compound	space group	theory	shear elastic modulus [GPa]	Young's modulus (Y) [GPa]
Sr2Rh2Ga	C2/c	r2SCAN+rVV10	29	76
Ni₅Cu₄	I4/mmm, #139	r2SCAN	77	204
Ag₆Cd₂Sn	P-1, #2	r2SCAN+rVV10	27	75
BaRuP	P4/nmm, #129	r2SCAN	20	52
Ti2NbZn	Fm-3m	r2SCAN	39	105
Hf₂CuP	P2₁/m, #11	r2SCAN	102	254
Sc₄P₃Te	P6₃/mmc, #194	r2SCAN	64	157
MnZrI₆	P-31c, #163	r2SCAN+rVV10	9	23
Ti2PtAl3	Cmmm	r2SCAN	83	209
HfTi₂C₂	R-3m, #166	PBEsol	70	183
BaRh₂Si₂	P2₁/c, #14	r2SCAN	44	116
Magnéli phase Ti₈O₁₅	-	r2SCAN+U	96	248